Computed values

According to SevenNet-l3i5 (machine-learned potential), tetragonal Sr3La2O5Te [P4/mmm] (remark: doubtful: it relaxed to a cell whose proportions differ from the given one's by over 8%) has a G_VRH of 13.83 GPa, an isotropic Young's modulus in the Voigt–Reuss–Hill (VRH) scheme of 38.40 GPa, an elastic stiffness coefficient c11 of 69.47 GPa, an elastic stiffness coefficient c12 of 51.32 GPa, an elastic stiffness coefficient c13 of 50.98 GPa and an elastic stiffness coefficient c33 of 70.91 GPa.